{"compound": "otherwise hydrogen-terminated Si(110) surface", "system": "band of the symmetric Si-Cl stretch of Cl bonded to Si (one mode per cell) at the reacting site after the step SiH2Cl2(g) → SiHCl2* + H* (at two bonded surface atoms (bare Ge and bare Ge)), 1.3 nm² cell", "method": "r2SCAN+rVV10", "remark": "not checked against measurements; this method's intensities are noisy on Si and Ge, and weak ones by twofold or more; the product may have lower forms", "infrared intensity per cell for polarization perpendicular to the surface [km/mol]": 39}